{"compound": "wurtzite ZnO with 66.7% Mg on the cation sublattice", "system": "film orientation (0001), -3% biaxial strain, Mg32Zn16O48 simulation cell, one quasi-random structure", "method": "GGA-PBEsol", "remark": "the same calculation in r2SCAN+rVV10 missed its lab check", "high-frequency relative permittivity ε∞ perpendicular to c": 3.46, "high-frequency relative permittivity ε∞ along c": 3.57}